First-principles data

| compound | space group | method | remark | net spin moment [μB per atom] |
|---|---|---|---|---|
| AgI4Tl3 | Pmmn | r2SCAN+rVV10 | - | 0.00 |
| Hf2KN5Zr2 | R-3m | DFT (PBEsol) | - | 0.00 |
| Ti2HgC | P-3m1 | DFT (r2SCAN) | - | 0.00 |
| La4IrCu2Si3HCl | R3m | DFT (r2SCAN) | - | 0.04 |
| BF7Pb2 | R-3m | r2SCAN+rVV10 | - | 0.00 |
| Bi3Pt4Sb5 | R3 | DFT (r2SCAN) | - | 0.00 |
| KO2Ti | R-3m | DFT (r2SCAN) | the magnetic order is undecided | 0.00 |
| PdSi9 | I-4m2 | DFT (r2SCAN) | - | 0.00 |
| Cu3Be2B3Te8 | P-4 | r2SCAN+rVV10 | - | 0.00 |
| NiTeZr | P-3m1 | DFT (r2SCAN) | - | 0.00 |
| Ac4C9 | I-43d | DFT (r2SCAN) | - | 0.00 |
| Ba3Ge4Se | P63mc | DFT (r2SCAN) | - | 0.00 |
| NaTeOF5 | P1 | DFT (r2SCAN) | - | 0.00 |
| CuGa2Ta | P4/mmm | DFT (r2SCAN) | - | 0.00 |
| CsCuSe3Zr | Cmcm | r2SCAN+rVV10 | - | 0.00 |
| BNZr2 | P6_3/mmc | DFT (r2SCAN) | - | 0.00 |
| As16Ba7Fe8O44Zn | Pm | r2SCAN+U | - | 0.00 |
| Sr3Ca3RhPd2 | P-6 | DFT (r2SCAN) | - | 0.00 |
| NiAl2GeO6 | R3 | PBE0 | the magnetic order is undecided | 0.00 |
| Se2Sn | P2/m | r2SCAN+rVV10 | - | 0.00 |
| AuN4PdRe2 | Pmma | DFT (r2SCAN) | - | 0.00 |
| Cd4Mg3Se16TlZn8 | P-42m | HSEsol | - | 0.00 |
| cryolite-type Cl6Na3Sc | - | r2SCAN+rVV10 | - | 0.00 |
| Al2CaPt2 | I4/mmm | DFT (r2SCAN) | - | 0.00 |
| F32Ge7MoTi4 | Pm | r2SCAN+U+rVV10 | the magnetic order is undecided | 0.09 |
| Bi25MnPbS3Se18Th | P1 | r2SCAN+rVV10 | the magnetic order is undecided | 0.10 |
| Li11O18Ti6 | P2_1/m | r2SCAN+U | the magnetic order is undecided | 0.02 |
| NTi2 | P-3m1 | DFT (r2SCAN) | the magnetic order is undecided | 0.15 |
| In2O5Si | P-1 | hybrid DFT (HSE06) | - | 0.00 |
| NaY7C4 | P-6m2 | DFT (r2SCAN) | the magnetic order is undecided | 0.02 |
| HgCd3Ta4O14 | R-3m | hybrid DFT (HSE06) | - | 0.00 |
| AlBe15CuMg7Te32Zn8 | P-42m | DFT (r2SCAN) | - | 0.00 |